Calculated properties

(InxGa1−x)2O3 (x = 0.375) in R-3c, chemically disordered alloy
functional: DFT (r2SCAN)
energy of formation: -1.9 eV per atom

NdTe3 (neodymium tritelluride) in Cmcm
functional: r2SCAN+rVV10
energy of formation: -1.2 eV per atom

Ni0.5Mg0.5Ta2O6 in P42/mnm, random alloy
functional: r2SCAN+U
energy of formation: -3.0 eV per atom

Fe0.5Ni1.5MnAl in I4/mmm, random alloy
functional: DFT (r2SCAN)
energy of formation: -0.4 eV per atom